First-principles data

Formula	Symmetry	System	Theory	Result	expt.
Sc5Te3	P63/mcm	-	r2SCAN+rVV10	elongation of the equilibrium shape 1.07; flatness of the equilibrium shape 1; share of the equilibrium shape on its main form of face 41 %; mean surface energy of the equilibrium shape 0.865 J/m²; formation energy of a 5 nm particle -0.797 eV per atom; sphericity of the equilibrium shape 0.94	-
Rb2AuSb	Cmcm	-	r2SCAN+rVV10	density 5.56 g/cm³; energy above competing phases -36 meV/atom; cohesive energy 2.64 eV/atom	-
DyCd	Pm-3m	-	r2SCAN	formation energy -0.39 eV/atom	-
PbAc4Te3	I4/mmm	(101) surface	r2SCAN+rVV10	surface energy 0.81 J/m2	-
(102)-oriented NiPdSi2 surface	Pmn21	non-spin-polarized	r2SCAN	surface energy 1.45 J/m2	-
Ag2HfSe2S	Cmc21	-	r2SCAN+rVV10	formation energy -0.73 eV/atom	-
CaMn2O4	Pbcm	-	r2SCAN	density 4.68 g/cm³; energy above competing phases -43 meV/atom; cohesive energy 5.34 eV/atom	density 4.63 g/cm³ (marokite, single crystal, X-ray density)
InHf3N2	P63/mmc	-	r2SCAN	elongation of the equilibrium shape 1.13; flatness of the equilibrium shape 1; share of the equilibrium shape on its main form of face 51.3 %; mean surface energy of the equilibrium shape 1.72 J/m²; formation energy of a 5 nm particle -1.165 eV per atom; sphericity of the equilibrium shape 0.94	-